Computed values

| formula | symmetry | system | theory | remark | result |
|---|---|---|---|---|---|
| amorphous In-Ga-Zn oxide (In:Ga:Zn = 1:2:1) | - | Zn atom (neighbours O at 2.06, 2.10, 2.12 and 2.41 Å; H at 1.55 Å; nearest metal In at 2.88 Å; 1.55 Å from the defect) at interstitial H (charge -1; as H on metal; nearest metals Zn at 1.5 Å, Ga at 2.1 Å, In at 3.3 Å, Zn at 3.4 Å and Ga at 3.5 Å) | LAK ΔSCF on r2SCAN geometries | not checked against measurements; a learned potential made the glass; usually not the lowest form at this charge; includes a lasting rearrangement of the glass; without the cell's charged background, about 0.2 eV higher per unit of positive charge | core-level Zn 2p binding-energy shift (relative to its element's mean in the defect-free film) 0.25 eV |
| amorphous SiO$_2$ surface model (OH coverage = 4.1 nm⁻²) | - | gain peak (mostly the Si-O stretch of OH bonded to Si; the lower in wavenumber of 2 such) in the infrared difference spectrum (after less before, reacting groups only, field normal to the surface, 20 cm-1 line width) of the step O-SiHCl2* + H2O → O-SiHCl(OH)* + HCl (earlier: SiHCl3 binds at O-H and loses Cl as HCl), computational cell 1.5 nm² in area | r2SCAN+rVV10 | not checked against measurements; one small patch, and a learned potential made the glass; the product may have lower forms | infrared intensity gained (per cell, as that of one line of the same height) 4.3 km/mol |
| amorphous In-Ga oxide (In:Ga = 3:1) | - | In atom (bonded to 6 O at 2.15 to 2.34 Å), defect-free, quenched sample 4 | r2SCAN with semicore states | such values missed their lab check, which had only other elements; a learned potential made the glass | quadrupole coupling C_Q of ¹¹⁵In -174 MHz |
| gaseous RuMe⁻ | - | triplet, anion of: methylruthenium | B2GP-PLYP-D3(BJ)//ωB97X-D3(BJ) | - | electronic energy of the quintet relative to the triplet 0.19 eV |
| gaseous RhF6 | - | name: rhodium hexafluoride | ωB97M-V//ωB97X-D3(BJ) | - | Rh 4d share of the extra electron's orbital in the relaxed anion 52 %; F 2p share of the extra electron's orbital in the relaxed anion 46 %; root-mean-square radius of the extra electron's orbital in the relaxed anion 1.4 Å |
| the aqueous cleavage of the Si-N bond of Si(NH2)2-NH in the ring Si(NH2)2NH(SiH2NH) (a cluster model of silicon nitride) by H3PO4 | - | 3 further explicit waters, etchant at 1 mol/L, associative path | PBE0-D3(BJ)/SMD//B3LYP-D4 | this method missed its lab check; the change with temperature is unreliable; ωB97M-V's Si-N barriers are far below those from measured etch rates | log10 of the Eyring rate per bond in s⁻¹ (80 °C, 1 mol/L of etchant) 10.1; log10 of the Eyring rate per bond in s⁻¹ (160 °C, 1 mol/L of etchant) 9.0 |
| zinc-blende GaP | F$\bar{4}$3m | gallium-site vanadium, 1×10^20 uncharged defects per cm³, each with 2 unpaired electrons | HSE06 (partly with r2SCAN force constants) + T-matrix and Boltzmann transport | the same calculation in r2SCAN missed its lab check; leaves out scattering by the defect's spin or reorientation; from a small supercell, whose images affect the defect strongly | lattice thermal conductivity at 200 K 101 W/(m K); lattice thermal conductivity at 400 K 54.1 W/(m K); lattice thermal conductivity at 600 K 36.5 W/(m K) |
| (100) crystal plane of beta-phase ZrF$_4$, as a surface | - | reaction Zr(acac)* + F* + Hacac(g) → Zr(acac)2* + HF(g) at a top Zr atom (originally bonded to 6 F), periodic surface cell, 1.54 nm² in area | r2SCAN+rVV10 | not checked against measurements; crowded by its periodic images | reaction energy of the ligand's uptake -0.40 eV |
| β-Si3N4(0001) with 6.0 NH2 and 6.0 NH per nm² | - | band of the symmetric N-H stretch of weakly hydrogen-bonded NH2 bonded to Si (the lower in wavenumber of 2 such; 2 modes per cell) at the reacting site after the step N-H* + MoCl5 → N-MoCl4* + HCl, 1.5 nm² cell | r2SCAN+rVV10 | the product may have lower forms | mean length of the stretching bonds 1.016 Å; Cartesian force constant between the bond's two atoms (along the bond) 40.2 eV/Å²; hydrogen-bond length from H to Cl 2.49 Å |
| one Y atom on a substrate-free 1H-MoS$_2$ single layer with an isolated S vacancy in the upper atomic plane of S | - | where the adatom comes to rest after approaching the upper face | r2SCAN+rVV10 | this method missed its lab check | height above the sheet's mid-plane 2.29 Å |
| wurtzite AlN co-doped with Mg (8.33% of cation sites) and Si (8.33% of cation sites) | - | (0001) thin film under -2% biaxial strain, one quasirandom Al$_{40}$Mg$_4$Si$_4$N$_{48}$ supercell | DFT (LDA) | not checked against measurements | static permittivity perpendicular to c (at fixed strain) 7.97; static permittivity along c (at fixed strain) 9.36 |
| pristine RuAl(110) | - | surface Al atom (bonded to 6 Ru and 4 Al, and to Ta of the adsorbate; 0.1 Å below the adsorbate-free surface's top heavy atom; one of 2 alike) beside intact adsorbed Ta(NMe2)5, coverage 1.00 × 10¹⁴ cm⁻² | r2SCAN ΔSCF on r2SCAN+rVV10 geometries | its lab check passed, but had no case like this; at best metastable, as a reacted form is lower | core-level Al 2p3/2 binding-energy shift (relative to the substrate's own line) 0.07 eV; initial-state part of the Al 2p3/2 shift (relative to the substrate's own line) 0.25 eV; final-state (screening) part of the Al 2p3/2 shift (relative to the substrate's own line) -0.18 eV |
| monoclinic HfO2 | P21/c | Hg on Hf's site, net spin 0 μB at charge 0 and 1 μB at charge -1 | DD-r2SCAN | - | transition level above valence band (0/-1) 1.67 eV; transition level below conduction band (0/-1) 4.91 eV |
| reaction HiPr-amd* → iPr-amd* + H* on Al/Co-terminated CoAl(110) | - | HiPr-amd: N,N'-diisopropylacetamidine, iPr-amd: N,N'-diisopropylacetamidinate | harmonic transition-state theory on rev-vdW-DF2 | this method missed its lab check on barriers | log10 of the backward rate constant in s⁻¹ (300 °C, per site at unit coverages) 1.5; log10 of the reaction probability per collision from the gas (300 °C) 0.0 |
| low-density amorphous InGaZnO$_4$ (4.75 g/cm³) | - | O atom (bonded to 1 In and 2 Ga; 3.97 Å from the defect) at interstitial H (charge -1; as a hydroxyl; nearest metals Zn at 2.6 Å, In at 2.8 Å, In at 2.8 Å, Zn at 2.9 Å and Zn at 3.1 Å) | HSE06 on r2SCAN geometries | such values missed their lab check; a learned potential made the glass; it may ionize in a larger cell; metals trap two of the electrons, and in HSE06 such forms are almost never as stable as charge +1 | quadrupole coupling C_Q of ¹⁷O 5.55 MHz |
| monolayer H-WTe2 on a polar monolayer of α-In2Se3 | - | 2×2 on √3×√3 cells, rotated by 30°, the polar layer strained to fit, the polar layer's dipole away from H-WTe2, which lies on its sixfold side | r2SCAN+rVV10 | not checked against measurements; rough, as the gap is nearly or fully closed | valence band maximum relative to the vacuum above (at K in the supercell's folded zone) -4.885 eV; share of the valence band maximum on layer 1 from the bottom 1 %; share of the valence band maximum on layer 2 from the bottom 99 %; conduction band minimum relative to the vacuum above (at Γ in the supercell's folded zone) -5.036 eV; share of the conduction band minimum on layer 1 from the bottom 76 %; share of the conduction band minimum on layer 2 from the bottom 24 % |